Relaxed structures from a DFT study of Os on Mo's site at the ⟨100⟩ edge dislocation in Mo (Im-3m)

They can include metastable forms and reference structures, such as a clean host or a free molecule. Learned potentials proposed many of the starting structures, and made any amorphous part.

The defect in the dipole's cell (Mo587Os), relaxed in PBEsol with the first 380 atoms held:
588
Lattice="33.1361 0 0 0.0801 30.9729 2.2131 0 0 8.8525" pbc="T T T"
Mo 2.434 0.115 2.214
Mo 15.677 0.063 2.215
Mo 5.752 0.269 2.214
Mo 12.323 0.321 2.215
Mo 9.05 0.395 2.215
Mo 17.471 2.063 2.214
Mo 3.99 2.324 2.214
Mo 14.122 2.3 2.215
Mo 7.349 2.524 2.214
Mo 10.694 2.629 2.215
Mo 15.973 4.303 2.215
Mo 5.458 4.538 2.214
Mo 12.685 4.525 2.216
Mo 8.857 4.796 2.215
Mo 11.289 6.626 2.218
Mo 14.548 6.554 2.215
Mo 6.757 6.777 2.215
Mo 13.34 8.846 2.216
Mo 7.712 9.121 2.216
Mo 10.466 9.086 2.216
Mo 14.979 11.032 2.215
Mo 12.019 11.245 2.215
Mo 6.087 11.284 2.215
Mo 9.059 11.44 2.216
Mo 16.539 13.212 2.215
Mo 13.554 13.409 2.215
Mo 4.524 13.46 2.214
Mo 7.526 13.598 2.215
Mo 10.556 13.59 2.215
Mo 18.055 15.391 2.215
Mo 2.993 15.645 2.214
Mo 15.066 15.583 2.214
Mo 6.005 15.781 2.215
Mo 9.036 15.83 2.215
Mo 12.066 15.757 2.214
Mo 19.566 17.566 2.213
Mo 1.456 17.835 2.215
Mo 16.581 17.763 2.214
Mo 13.58 17.935 2.214
Mo 4.477 17.969 2.215
Mo 10.555 18.044 2.214
Mo 7.514 18.054 2.215
Mo 24.062 19.534 2.213
Mo 21.101 19.73 2.213
Mo 27.034 19.691 2.214
Mo 18.141 19.942 2.214
Mo 30.007 19.87 2.215
Mo 33.016 20.023 2.215
Mo 15.141 20.119 2.214
Mo 2.918 20.157 2.215
Mo 12.102 20.246 2.214
Mo 5.977 20.26 2.215
Mo 9.043 20.297 2.214
Mo 22.655 21.888 2.212
Mo 25.409 21.853 2.213
Mo 28.334 22.049 2.214
Mo 19.781 22.128 2.212
Mo 31.36 22.201 2.214
Mo 1.3 22.333 2.214
Mo 16.776 22.287 2.213
Mo 4.4 22.446 2.214
Mo 13.705 22.431 2.213
Mo 7.506 22.517 2.214
Mo 10.61 22.515 2.213
Mo 26.363 24.197 2.214
Mo 21.832 24.349 2.211
Mo 18.573 24.421 2.213
Mo 29.548 24.352 2.214
Mo 32.73 24.48 2.214
Mo 2.761 24.602 2.214
Mo 15.397 24.58 2.213
Mo 5.925 24.702 2.214
Mo 9.081 24.747 2.214
Mo 12.236 24.702 2.214
Mo 24.264 26.178 2.214
Mo 20.435 26.449 2.213
Mo 27.663 26.436 2.214
Mo 30.955 26.588 2.214
Mo 1.064 26.721 2.214
Mo 17.148 26.671 2.214
Mo 4.29 26.847 2.214
Mo 13.915 26.841 2.214
Mo 7.504 26.938 2.214
Mo 10.705 26.945 2.214
Mo 22.427 28.345 2.214
Mo 25.771 28.451 2.214
Mo 29.13 28.65 2.214
Mo 18.998 28.674 2.214
Mo 32.45 28.802 2.214
Mo 2.599 28.945 2.214
Mo 15.65 28.911 2.214
Mo 5.874 29.08 2.214
Mo 12.366 29.101 2.214
Mo 9.124 29.161 2.214
Mo 20.797 30.653 2.214
Mo 17.444 30.911 2.214
Mo 4.091 0.192 4.427
Mo 13.983 0.196 4.428
Mo 7.407 0.346 4.428
Mo 10.68 0.395 4.428
Mo 15.801 2.174 4.428
Mo 5.661 2.414 4.427
Mo 12.339 2.514 4.428
Mo 9 2.595 4.428
Mo 14.342 4.405 4.428
Mo 7.144 4.661 4.428
Mo 10.455 4.899 4.429
Mo 16.128 6.475 4.428
Mo 12.932 6.615 4.43
Mo 5.148 6.69 4.428
Mo 8.415 6.878 4.427
Mo 14.824 8.769 4.429
Mo 11.86 8.926 4.429
Mo 6.259 9.002 4.428
Mo 9.098 9.301 4.43
Mo 16.474 10.94 4.428
Mo 13.495 11.123 4.428
Mo 4.602 11.191 4.428
Mo 7.555 11.398 4.428
Mo 10.557 11.389 4.429
Mo 15.046 13.31 4.428
Mo 6.022 13.54 4.428
Mo 12.062 13.508 4.428
Mo 9.043 13.622 4.428
Mo 16.56 15.487 4.427
Mo 4.498 15.715 4.428
Mo 13.567 15.676 4.427
Mo 7.518 15.821 4.428
Mo 10.553 15.811 4.428
Mo 21.059 17.467 4.427
Mo 18.075 17.664 4.427
Mo 33.089 17.759 4.428
Mo 2.965 17.906 4.428
Mo 15.084 17.856 4.427
Mo 5.994 18.022 4.428
Mo 12.071 18.002 4.427
Mo 9.035 18.062 4.428
Mo 22.563 19.585 4.426
Mo 25.565 19.577 4.427
Mo 28.519 19.783 4.427
Mo 19.626 19.851 4.427
Mo 31.508 19.949 4.428
Mo 16.647 20.034 4.427
Mo 1.396 20.094 4.428
Mo 4.446 20.214 4.428
Mo 13.624 20.189 4.427
Mo 7.51 20.289 4.427
Mo 10.575 20.283 4.427
Mo 24.022 21.673 4.425
Mo 21.261 22.048 4.425
Mo 26.861 21.973 4.427
Mo 29.839 22.131 4.427
Mo 18.297 22.206 4.426
Mo 32.895 22.269 4.428
Mo 2.85 22.392 4.428
Mo 15.249 22.365 4.427
Mo 5.954 22.488 4.427
Mo 9.06 22.527 4.427
Mo 12.161 22.481 4.427
Mo 24.705 24.096 4.428
Mo 27.972 24.284 4.427
Mo 20.189 24.36 4.425
Mo 31.15 24.417 4.427
Mo 1.182 24.542 4.427
Mo 16.993 24.499 4.427
Mo 13.82 24.648 4.426
Mo 4.346 24.657 4.427
Mo 7.506 24.734 4.427
Mo 10.661 24.736 4.427
Mo 22.665 26.076 4.426
Mo 25.977 26.314 4.427
Mo 29.329 26.518 4.427
Mo 18.779 26.569 4.427
Mo 32.583 26.655 4.427
Mo 2.68 26.786 4.427
Mo 15.537 26.76 4.427
Mo 5.898 26.898 4.427
Mo 12.31 26.905 4.427
Mo 9.107 26.956 4.427
Mo 24.12 28.38 4.427
Mo 20.781 28.46 4.426
Mo 27.459 28.56 4.428
Mo 30.798 28.727 4.428
Mo 17.319 28.801 4.427
Mo 0.96 28.874 4.427
Mo 4.24 29.016 4.427
Mo 14.005 29.014 4.428
Mo 7.503 29.132 4.427
Mo 10.745 29.151 4.428
Mo 19.138 30.778 4.427
Mo 2.434 0.115 6.641
Mo 15.677 0.063 6.641
Mo 5.753 0.269 6.64
Mo 12.323 0.321 6.641
Mo 9.05 0.395 6.641
Mo 17.471 2.063 6.641
Mo 3.99 2.324 6.64
Mo 14.122 2.3 6.641
Mo 7.349 2.524 6.641
Mo 10.694 2.629 6.641
Mo 15.973 4.303 6.641
Mo 5.458 4.538 6.64
Mo 12.685 4.525 6.642
Mo 8.857 4.797 6.641
Mo 11.289 6.626 6.643
Mo 14.548 6.554 6.642
Mo 6.757 6.777 6.641
Mo 13.34 8.846 6.643
Mo 7.712 9.121 6.642
Mo 10.466 9.086 6.643
Mo 14.979 11.032 6.641
Mo 12.019 11.245 6.641
Mo 6.087 11.284 6.641
Mo 9.059 11.44 6.642
Mo 16.539 13.212 6.641
Mo 13.554 13.409 6.641
Mo 4.524 13.46 6.64
Mo 7.526 13.598 6.641
Mo 10.556 13.59 6.641
Mo 18.055 15.391 6.641
Mo 2.993 15.645 6.641
Mo 15.066 15.583 6.64
Mo 6.005 15.781 6.641
Mo 9.036 15.83 6.641
Mo 12.066 15.757 6.641
Mo 19.566 17.566 6.64
Mo 1.456 17.835 6.641
Mo 16.581 17.763 6.64
Mo 13.58 17.935 6.64
Mo 4.477 17.969 6.641
Mo 10.555 18.044 6.64
Mo 7.514 18.054 6.641
Mo 24.062 19.534 6.639
Mo 21.101 19.73 6.64
Mo 27.034 19.691 6.64
Mo 18.141 19.942 6.64
Mo 30.007 19.87 6.641
Mo 33.016 20.023 6.641
Mo 15.141 20.119 6.64
Mo 2.918 20.157 6.641
Mo 12.102 20.246 6.64
Mo 5.977 20.26 6.641
Mo 9.043 20.297 6.64
Mo 22.655 21.888 6.638
Mo 25.409 21.853 6.639
Mo 28.334 22.049 6.641
Mo 19.781 22.128 6.638
Mo 31.36 22.201 6.641
Mo 1.3 22.333 6.641
Mo 16.776 22.287 6.639
Mo 4.4 22.446 6.641
Mo 13.705 22.431 6.64
Mo 7.506 22.517 6.64
Mo 10.61 22.515 6.64
Mo 26.363 24.197 6.64
Mo 21.832 24.348 6.638
Mo 18.573 24.421 6.639
Mo 29.548 24.352 6.64
Mo 32.73 24.48 6.64
Mo 2.761 24.602 6.641
Mo 15.397 24.58 6.64
Mo 5.925 24.702 6.64
Mo 9.081 24.747 6.64
Mo 12.236 24.702 6.64
Mo 24.264 26.178 6.64
Mo 20.435 26.449 6.639
Mo 27.662 26.436 6.641
Mo 30.955 26.588 6.64
Mo 1.064 26.721 6.64
Mo 17.148 26.671 6.64
Mo 4.29 26.847 6.64
Mo 13.915 26.841 6.64
Mo 7.504 26.938 6.64
Mo 10.705 26.945 6.64
Mo 22.427 28.345 6.64
Mo 25.771 28.451 6.64
Mo 29.13 28.65 6.641
Mo 18.998 28.674 6.64
Mo 32.45 28.802 6.641
Mo 2.599 28.945 6.64
Mo 15.65 28.911 6.64
Mo 5.874 29.08 6.64
Mo 12.366 29.101 6.641
Mo 9.124 29.161 6.64
Mo 20.797 30.653 6.64
Mo 17.444 30.911 6.64
Mo 4.091 0.192 8.854
Mo 13.983 0.196 8.854
Mo 7.407 0.346 8.854
Mo 10.68 0.395 8.855
Mo 15.801 2.174 8.855
Mo 5.661 2.414 8.854
Mo 12.339 2.514 8.855
Mo 9 2.595 8.855
Mo 14.341 4.405 8.855
Mo 7.144 4.661 8.855
Mo 10.456 4.897 8.856
Mo 16.128 6.475 8.855
Mo 12.932 6.615 8.857
Mo 5.148 6.69 8.855
Mo 8.415 6.878 8.854
Mo 14.824 8.769 8.856
Mo 11.86 8.926 8.856
Mo 6.259 9.002 8.855
Mo 9.098 9.301 8.856
Mo 16.474 10.94 8.855
Mo 13.495 11.123 8.855
Mo 4.602 11.192 8.854
Mo 7.555 11.398 8.854
Mo 10.557 11.389 8.855
Mo 15.046 13.31 8.855
Mo 6.022 13.54 8.855
Mo 12.062 13.508 8.855
Mo 9.043 13.622 8.855
Mo 16.56 15.487 8.854
Mo 4.498 15.715 8.855
Mo 13.567 15.676 8.854
Mo 7.518 15.821 8.855
Mo 10.553 15.811 8.854
Mo 21.059 17.467 8.853
Mo 18.075 17.664 8.854
Mo 33.089 17.759 8.855
Mo 2.965 17.906 8.854
Mo 15.084 17.856 8.854
Mo 5.994 18.022 8.855
Mo 12.071 18.002 8.854
Mo 9.035 18.062 8.854
Mo 22.563 19.585 8.853
Mo 25.565 19.577 8.854
Mo 28.519 19.783 8.854
Mo 19.626 19.851 8.853
Mo 31.508 19.949 8.854
Mo 16.647 20.034 8.854
Mo 1.396 20.094 8.855
Mo 4.446 20.214 8.854
Mo 13.624 20.189 8.854
Mo 7.51 20.289 8.854
Mo 10.575 20.283 8.854
Mo 24.022 21.673 8.852
Mo 21.261 22.048 8.852
Mo 26.862 21.973 8.853
Mo 29.839 22.131 8.854
Mo 18.297 22.206 8.853
Mo 32.895 22.269 8.854
Mo 2.85 22.392 8.854
Mo 15.249 22.365 8.853
Mo 5.954 22.488 8.854
Mo 9.06 22.527 8.854
Mo 12.161 22.481 8.854
Mo 24.705 24.096 8.854
Mo 27.972 24.284 8.854
Mo 20.189 24.36 8.852
Mo 31.15 24.417 8.854
Mo 1.182 24.542 8.854
Mo 16.992 24.499 8.854
Mo 13.82 24.648 8.853
Mo 4.346 24.657 8.854
Mo 7.506 24.734 8.854
Mo 10.661 24.736 8.853
Mo 22.666 26.076 8.853
Mo 25.977 26.314 8.854
Mo 29.329 26.518 8.854
Mo 18.779 26.569 8.853
Mo 32.583 26.655 8.854
Mo 2.68 26.786 8.854
Mo 15.537 26.76 8.854
Mo 5.898 26.898 8.854
Mo 12.31 26.905 8.854
Mo 9.107 26.956 8.854
Mo 24.121 28.38 8.854
Mo 20.781 28.46 8.853
Mo 27.459 28.56 8.855
Mo 30.798 28.727 8.854
Mo 17.319 28.801 8.854
Mo 0.96 28.874 8.854
Mo 4.24 29.016 8.854
Mo 14.005 29.014 8.854
Mo 7.503 29.132 8.854
Mo 10.745 29.151 8.854
Mo 19.138 30.778 8.854
Mo 23.997 1.814 2.214
Mo 20.755 1.873 2.214
Mo 27.247 1.898 2.213
Mo 30.521 2.029 2.214
Mo 0.671 2.172 2.214
Mo 22.417 4.03 2.215
Mo 25.618 4.04 2.216
Mo 19.206 4.133 2.215
Mo 28.83 4.13 2.216
Mo 32.056 4.254 2.214
Mo 2.166 4.387 2.215
Mo 24.042 6.229 2.219
Mo 20.885 6.273 2.216
Mo 27.197 6.291 2.234
Mo 17.725 6.394 2.216
Mo 30.357 6.373 2.217
Mo 0.39 6.495 2.215
Mo 3.572 6.623 2.215
Mo 19.418 8.543 2.216
Mo 22.516 8.459 2.215
Mo 25.609 8.456 2.203
Mo 28.726 8.526 2.203
Mo 31.815 8.642 2.214
Mo 16.345 8.687 2.216
Mo 1.758 8.773 2.215
Mo 4.786 8.926 2.215
Mo 21.02 10.728 2.216
Mo 24.081 10.677 2.217
Mo 27.143 10.695 2.23
Mo 30.199 10.816 2.217
Mo 17.981 10.855 2.215
Mo 0.103 10.951 2.215
Mo 3.113 11.104 2.214
Mo 22.567 12.929 2.214
Mo 25.608 12.918 2.216
Mo 19.541 13.039 2.215
Mo 28.643 13.001 2.216
Mo 31.663 13.138 2.214
Mo 1.531 13.294 2.214
Mo 24.085 15.144 2.213
Mo 21.055 15.218 2.214
Mo 27.115 15.19 2.213
Mo 30.127 15.33 2.214
Mo 33.128 15.487 2.215
Mo 22.565 17.383 2.213
Mo 25.595 17.375 2.214
Mo 28.596 17.514 2.215
Mo 31.589 17.679 2.215
Mo 24.072 30.58 2.214
Mo 27.368 30.707 2.215
Mo 30.686 30.859 2.215
Mo 0.778 0.038 4.427
Mo 22.376 1.825 4.428
Mo 25.618 1.844 4.428
Mo 19.116 1.961 4.427
Mo 28.88 1.96 4.428
Mo 32.16 2.101 4.428
Mo 2.322 2.247 4.427
Mo 24.008 4.011 4.428
Mo 20.811 4.069 4.428
Mo 27.223 4.08 4.428
Mo 17.584 4.215 4.428
Mo 30.446 4.182 4.428
Mo 0.539 4.319 4.428
Mo 3.791 4.457 4.427
Mo 22.464 6.239 4.429
Mo 25.61 6.231 4.429
Mo 19.303 6.327 4.429
Mo 28.782 6.305 4.428
Mo 31.935 6.432 4.428
Mo 1.969 6.559 4.428
Mo 24.09 8.449 4.429
Mo 20.973 8.493 4.429
Os 27.167 8.482 4.428
Mo 17.876 8.609 4.428
Mo 30.241 8.581 4.428
Mo 0.211 8.705 4.428
Mo 3.277 8.844 4.428
Mo 22.55 10.691 4.428
Mo 25.606 10.695 4.428
Mo 19.498 10.785 4.428
Mo 28.678 10.767 4.428
Mo 31.719 10.88 4.427
Mo 1.611 11.024 4.428
Mo 24.082 12.919 4.427
Mo 27.127 12.95 4.428
Mo 21.049 12.973 4.428
Mo 18.036 13.117 4.428
Mo 30.159 13.077 4.428
Mo 0.032 13.216 4.427
Mo 3.028 13.377 4.427
Mo 22.568 15.162 4.427
Mo 25.604 15.152 4.427
Mo 19.554 15.298 4.428
Mo 28.622 15.258 4.427
Mo 31.628 15.407 4.428
Mo 1.492 15.566 4.428
Mo 24.078 17.352 4.427
Mo 27.098 17.433 4.427
Mo 30.092 17.596 4.428
Mo 22.441 30.579 4.427
Mo 25.714 30.629 4.427
Mo 29.028 30.783 4.428
Mo 32.342 30.937 4.428
Mo 23.997 1.814 6.642
Mo 20.755 1.873 6.641
Mo 27.247 1.899 6.643
Mo 30.521 2.029 6.642
Mo 0.671 2.172 6.641
Mo 22.417 4.03 6.642
Mo 25.618 4.04 6.641
Mo 19.206 4.133 6.641
Mo 28.83 4.13 6.641
Mo 32.056 4.254 6.641
Mo 2.166 4.387 6.641
Mo 24.041 6.229 6.639
Mo 20.885 6.273 6.641
Mo 27.197 6.29 6.624
Mo 17.725 6.395 6.642
Mo 30.358 6.373 6.639
Mo 0.39 6.494 6.641
Mo 3.572 6.623 6.641
Mo 19.418 8.543 6.641
Mo 22.515 8.459 6.643
Mo 31.816 8.642 6.642
Mo 16.345 8.687 6.641
Mo 1.759 8.773 6.64
Mo 4.786 8.926 6.639
Mo 21.019 10.728 6.641
Mo 24.081 10.676 6.639
Mo 27.143 10.695 6.625
Mo 30.199 10.816 6.639
Mo 17.981 10.855 6.641
Mo 0.102 10.951 6.64
Mo 3.112 11.104 6.64
Mo 22.567 12.929 6.641
Mo 25.607 12.918 6.639
Mo 19.541 13.039 6.641
Mo 28.642 13.001 6.639
Mo 31.663 13.138 6.641
Mo 1.531 13.294 6.641
Mo 24.085 15.144 6.641
Mo 21.055 15.217 6.641
Mo 27.115 15.19 6.641
Mo 30.127 15.33 6.642
Mo 33.128 15.487 6.641
Mo 22.565 17.383 6.64
Mo 25.595 17.375 6.641
Mo 28.596 17.513 6.641
Mo 31.589 17.679 6.641
Mo 24.071 30.58 6.641
Mo 27.368 30.706 6.641
Mo 30.687 30.858 6.641
Mo 25.609 8.456 6.654
Mo 28.727 8.526 6.654
Mo 0.777 0.038 8.854
Mo 22.376 1.824 8.854
Mo 25.618 1.845 8.854
Mo 19.115 1.961 8.854
Mo 28.88 1.961 8.855
Mo 32.16 2.101 8.854
Mo 2.323 2.247 8.854
Mo 24.014 4.019 8.855
Mo 20.811 4.069 8.854
Mo 27.223 4.093 8.855
Mo 17.583 4.215 8.854
Mo 30.44 4.19 8.854
Mo 0.538 4.319 8.854
Mo 3.792 4.456 8.854
Mo 22.461 6.239 8.855
Mo 25.615 6.245 8.855
Mo 19.302 6.326 8.855
Mo 28.774 6.32 8.855
Mo 31.937 6.432 8.855
Mo 1.969 6.558 8.854
Mo 24.051 8.447 8.856
Mo 20.957 8.493 8.855
Mo 27.167 8.484 8.855
Mo 17.872 8.609 8.855
Mo 30.281 8.582 8.854
Mo 0.228 8.706 8.854
Mo 3.281 8.844 8.854
Mo 22.547 10.691 8.855
Mo 25.611 10.681 8.855
Mo 19.497 10.785 8.855
Mo 28.674 10.754 8.854
Mo 31.723 10.88 8.854
Mo 1.612 11.025 8.854
Mo 24.086 12.911 8.854
Mo 27.127 12.936 8.854
Mo 21.05 12.972 8.854
Mo 18.036 13.118 8.854
Mo 30.155 13.067 8.854
Mo 33.166 13.216 8.854
Mo 3.027 13.378 8.853
Mo 22.568 15.163 8.854
Mo 25.604 15.15 8.853
Mo 19.553 15.298 8.854
Mo 28.622 15.256 8.854
Mo 31.628 15.407 8.854
Mo 1.492 15.567 8.854
Mo 24.078 17.351 8.853
Mo 27.098 17.433 8.853
Mo 30.092 17.596 8.855
Mo 22.441 30.579 8.854
Mo 25.714 30.629 8.854
Mo 29.028 30.783 8.854
Mo 32.342 30.937 8.854

The defect in the perfect supercell (Mo251Os), relaxed in PBEsol with the first 46 atoms held:
252
Lattice="21.9088 0 0 10.9544 19.9182 0 0 0 8.8525" pbc="T T T"
Mo 10.954 2.213 0
Mo 10.954 6.639 0
Mo 6.26 8.853 0
Mo 9.39 8.853 0
Mo 12.519 8.853 0
Mo 15.649 8.853 0
Mo 20.344 11.066 0
Mo 23.474 11.066 0
Mo 21.909 13.279 0
Mo 21.909 17.705 0
Mo 10.954 0 2.213
Mo 10.954 4.426 2.213
Mo 9.39 6.639 2.213
Mo 12.519 6.639 2.213
Mo 7.825 8.853 2.213
Mo 10.954 8.853 2.213
Mo 14.084 8.853 2.213
Mo 18.779 11.066 2.213
Mo 21.909 11.066 2.213
Mo 25.039 11.066 2.213
Mo 20.344 13.279 2.213
Mo 23.474 13.279 2.213
Mo 21.909 15.492 2.213
Mo 10.954 2.213 4.426
Mo 10.954 6.639 4.426
Mo 6.26 8.853 4.426
Mo 9.39 8.853 4.426
Mo 12.519 8.853 4.426
Mo 15.649 8.853 4.426
Mo 20.344 11.066 4.426
Mo 23.474 11.066 4.426
Mo 21.909 13.279 4.426
Mo 21.909 17.705 4.426
Mo 10.954 0 6.639
Mo 10.954 4.426 6.639
Mo 9.39 6.639 6.639
Mo 12.519 6.639 6.639
Mo 7.825 8.853 6.639
Mo 10.954 8.853 6.639
Mo 14.084 8.853 6.639
Mo 18.779 11.066 6.639
Mo 21.909 11.066 6.639
Mo 25.039 11.066 6.639
Mo 20.344 13.279 6.639
Mo 23.474 13.279 6.639
Mo 21.909 15.492 6.639
Os 0 0.001 0
Mo 3.102 0.002 0
Mo 6.247 0 0
Mo 9.387 0 0
Mo 12.521 0 0
Mo 15.661 0 0
Mo 18.807 0 0
Mo 1.572 2.225 0.001
Mo 4.692 2.214 0
Mo 7.823 2.212 0
Mo 14.085 2.212 0
Mo 17.218 2.213 0
Mo 20.337 2.223 0.001
Mo 3.134 4.434 0
Mo 6.26 4.427 0
Mo 9.389 4.426 0
Mo 12.519 4.426 0
Mo 15.648 4.427 0
Mo 18.774 4.434 0.001
Mo 21.909 4.422 0
Mo 4.694 6.639 0
Mo 7.824 6.639 0
Mo 14.084 6.639 0
Mo 17.215 6.638 0
Mo 20.345 6.638 0
Mo 23.472 6.638 0
Mo 18.779 8.853 0
Mo 21.909 8.852 0
Mo 25.039 8.853 0
Mo 7.825 11.066 0
Mo 10.954 11.067 0
Mo 14.084 11.066 0
Mo 17.214 11.066 0
Mo 26.604 11.067 0
Mo 9.391 13.282 0
Mo 12.519 13.282 0
Mo 15.648 13.281 0
Mo 18.779 13.279 0
Mo 25.039 13.279 0
Mo 28.17 13.281 0
Mo 10.954 15.498 0
Mo 14.089 15.485 0
Mo 17.215 15.492 0
Mo 20.344 15.492 0
Mo 23.474 15.493 0
Mo 26.603 15.492 0
Mo 29.729 15.486 0
Mo 12.526 17.697 0
Mo 15.645 17.706 0
Mo 18.778 17.707 0
Mo 25.04 17.706 0
Mo 28.172 17.706 0
Mo 31.291 17.695 -0.001
Mo 1.573 0.001 2.225
Mo 4.691 0 2.213
Mo 7.823 0 2.212
Mo 14.085 0 2.213
Mo 17.218 0 2.215
Mo 20.337 0.001 2.226
Mo 3.128 2.213 2.211
Mo 6.259 2.213 2.212
Mo 9.389 2.213 2.213
Mo 12.52 2.213 2.213
Mo 15.65 2.214 2.213
Mo 18.782 2.213 2.211
Mo 21.91 2.194 2.196
Mo 4.694 4.426 2.213
Mo 7.824 4.426 2.213
Mo 14.085 4.426 2.213
Mo 17.215 4.426 2.213
Mo 20.345 4.423 2.213
Mo 23.473 4.424 2.213
Mo 6.26 6.64 2.213
Mo 15.648 6.64 2.213
Mo 18.779 6.64 2.214
Mo 21.909 6.636 2.215
Mo 25.039 6.64 2.214
Mo 17.215 8.852 2.213
Mo 20.344 8.851 2.213
Mo 23.473 8.852 2.213
Mo 26.604 8.853 2.213
Mo 6.261 11.067 2.213
Mo 9.39 11.068 2.213
Mo 12.519 11.068 2.213
Mo 15.649 11.067 2.213
Mo 7.825 13.28 2.214
Mo 10.955 13.283 2.215
Mo 14.084 13.279 2.214
Mo 17.214 13.279 2.213
Mo 26.604 13.279 2.213
Mo 9.39 15.496 2.213
Mo 12.518 15.497 2.212
Mo 15.648 15.494 2.213
Mo 18.779 15.492 2.213
Mo 25.039 15.493 2.213
Mo 28.169 15.494 2.214
Mo 10.954 17.727 2.195
Mo 14.082 17.707 2.21
Mo 17.213 17.706 2.212
Mo 20.343 17.705 2.213
Mo 23.474 17.706 2.213
Mo 26.604 17.706 2.213
Mo 29.736 17.707 2.211
Mo 0 0.001 4.426
Mo 3.14 0 4.426
Mo 6.262 0 4.426
Mo 9.389 0 4.426
Mo 12.519 0.001 4.426
Mo 15.647 0.001 4.426
Mo 18.769 0.001 4.427
Mo 1.565 2.209 4.427
Mo 4.694 2.213 4.426
Mo 7.823 2.213 4.426
Mo 14.085 2.213 4.426
Mo 17.216 2.214 4.427
Mo 20.344 2.209 4.426
Mo 3.129 4.426 4.426
Mo 6.26 4.427 4.426
Mo 9.39 4.426 4.426
Mo 12.519 4.426 4.426
Mo 15.649 4.427 4.426
Mo 18.779 4.426 4.427
Mo 21.909 4.41 4.426
Mo 4.694 6.639 4.426
Mo 7.825 6.64 4.426
Mo 14.084 6.64 4.426
Mo 17.215 6.639 4.426
Mo 20.345 6.637 4.426
Mo 23.473 6.637 4.426
Mo 18.779 8.852 4.426
Mo 21.908 8.852 4.426
Mo 25.038 8.852 4.426
Mo 7.826 11.067 4.426
Mo 10.955 11.068 4.426
Mo 14.083 11.067 4.426
Mo 17.213 11.066 4.426
Mo 26.605 11.067 4.426
Mo 9.391 13.282 4.426
Mo 12.518 13.283 4.426
Mo 15.648 13.281 4.426
Mo 18.779 13.279 4.426
Mo 25.039 13.279 4.426
Mo 28.169 13.28 4.426
Mo 10.954 15.51 4.426
Mo 14.084 15.494 4.426
Mo 17.214 15.492 4.426
Mo 20.344 15.492 4.426
Mo 23.473 15.492 4.426
Mo 26.604 15.492 4.426
Mo 29.734 15.494 4.426
Mo 12.519 17.711 4.426
Mo 15.647 17.706 4.426
Mo 18.778 17.706 4.426
Mo 25.04 17.706 4.426
Mo 28.17 17.706 4.427
Mo 31.298 17.711 4.426
Mo 1.571 0 6.627
Mo 4.691 0.001 6.638
Mo 7.823 0 6.639
Mo 14.086 0 6.64
Mo 17.218 0.001 6.639
Mo 20.336 0.001 6.627
Mo 3.127 2.213 6.642
Mo 6.259 2.213 6.64
Mo 9.389 2.213 6.639
Mo 12.52 2.213 6.639
Mo 15.649 2.214 6.64
Mo 18.781 2.213 6.642
Mo 4.694 4.426 6.639
Mo 7.824 4.426 6.639
Mo 14.084 4.426 6.64
Mo 17.215 4.426 6.64
Mo 20.345 4.423 6.64
Mo 23.473 4.424 6.64
Mo 6.26 6.64 6.639
Mo 15.649 6.64 6.639
Mo 18.779 6.64 6.639
Mo 21.908 6.636 6.638
Mo 25.038 6.64 6.638
Mo 17.214 8.852 6.639
Mo 20.344 8.851 6.639
Mo 23.473 8.851 6.639
Mo 26.603 8.853 6.639
Mo 6.261 11.067 6.639
Mo 9.39 11.068 6.639
Mo 12.519 11.068 6.639
Mo 15.648 11.067 6.639
Mo 7.825 13.279 6.639
Mo 10.954 13.283 6.638
Mo 14.084 13.279 6.638
Mo 17.215 13.279 6.639
Mo 26.603 13.279 6.639
Mo 9.39 15.496 6.64
Mo 12.518 15.496 6.64
Mo 15.648 15.493 6.639
Mo 18.778 15.492 6.639
Mo 25.039 15.493 6.639
Mo 28.169 15.494 6.639
Mo 14.082 17.707 6.641
Mo 17.213 17.705 6.639
Mo 20.343 17.705 6.639
Mo 23.474 17.706 6.639
Mo 26.604 17.706 6.64
Mo 29.735 17.706 6.642
Mo 21.909 2.193 6.658
Mo 10.954 17.726 6.657
